- ordered Mg0.5Hg4.5BeS3Te3 in Cm: HSE06 ΔH_mix relative to BeHg3S2Te2 (R3m) and MgHg3S2Te2 (R3m) -6.220 meV/atom